Calculations on Zn3GeP2Se2 (P-4m2) with r2SCAN+rVV10 yield a compression modulus of 77 GPa.

Calculations on MoSb2O6 (Aea2) with r2SCAN, at 0 K, by one route yield a spontaneous polarisation of 63.0 μC cm⁻².

Calculations on MnPt3O8 (Pmc21, #26) with hybrid DFT (HSE06) yield a ΔH_f of -0.7 eV/atom.

With r2SCAN+rVV10, we obtain for Pb7Bi4Te13 (P-1, #2) a shear modulus of 21 GPa and a modulus of elasticity of 52 GPa.

Calculations on the CaInSn (11-22) surface (P63mc, #186) with DFT (r2SCAN) yield a surface formation energy of 0.6 J/m².

Calculations on Co2Sn5 (C2/c, #15) with DFT (r2SCAN) yield a volume of 20 Å³/atom.

With DFT (r2SCAN), we obtain for the TiV2Cu (104) surface (P4/nmm, #129) a workfunction of 4.5 eV.

Calculations on Bi2CuFeO6 (R3, #146) with r2SCAN+U yield a calculated direct band gap of 0.79 eV.

In experiments on BaNb2O6 (orthorhombic), the density is 5.44 g/cm³ (298 K). Calculations on BaNb2O6 (Amm2) with DFT (r2SCAN) yield a ρ of 5.38 g/cc, an E_hull (compound itself excluded from the hull) of 63 meV per atom and a cohesive energy of 6.61 eV/atom.

With r2SCAN+U, we obtain for Cs4RbTl3Ni8Cr12O48 (R3, #146) a ρ of 4.62 g/cc and an E_hull (compound itself excluded from the hull) of 1 meV per atom.

Calculations on Sc3Au3Sb4 (I-43d) with DFT (r2SCAN) yield a mean linear thermal expansion coefficient at 300 K within the full quasi-harmonic approximation (r2SCAN) of 16.5 ×10⁻⁶ K⁻¹ and a fraction of the positive contribution to thermal expansion canceled by modes with negative Grüneisen parameters at 300 K (r2SCAN) of 0.00 %.

With DFT (r2SCAN), we obtain for BiScS3 (R3m, #160) a calculated band gap of 2.0 eV.

Calculations on HfTa2O7 (Pnna, #52) with DFT (r2SCAN) yield a shear modulus of 72 GPa and a modulus of elasticity of 187 GPa.

With a learned potential, quasi-harmonic to first order, on a structure that the potential relaxed and DFT didn't, we obtain for OsAl (Pm-3m, #221) an axial thermal expansivity (1/c)(dc/dT) at 300 K from an ML potential of 7.2 ×10⁻⁶ K⁻¹.

Calculations on OsBeGe (Fdd2, #43) with MPB, on r2SCAN with the gap of HSE06 yield a smallest centre-to-centre separation of a waveguide pair at λ = 1550 nm of 718 nm.

Calculations on Cu3Hg (P63/mmc) with DFT (r2SCAN) yield a ρ of 11.81 g/cc, a cohesive energy of 2.93 eV/atom and a DOS(E_F) of 0.26 per eV per atom.